Calculated properties

IrAl (space group Pm-3m, #221), vacancy-mediated migration of manganese, substitutional on the Ir site, paired with V_Ir by PBEsol on r²SCAN geometries (remark: the same calculation in r2SCAN missed its lab check; may not be converged with the cell's size; an upper bound) -> activation energy of diffusion at a fixed vacancy concentration 4.84 eV